Simulation summary

We ran DFT (PBEsol) on tetragonal Sr2CaTi3O9 (space group #123) (P = 4.5 GPa) and found that its electron effective mass m* is 0.52 m0.

When V2C (space group Fd-3m) is calculated with GFN1-xTB (tight binding), the shear modulus (VRH average) is 42.78 GPa, the Young's modulus (Voigt–Reuss–Hill average) is 115.3 GPa, the elastic constant C11 is 175.9 GPa, the elastic constant C12 is 101.4 GPa and the elastic constant C44 is 46.91 GPa.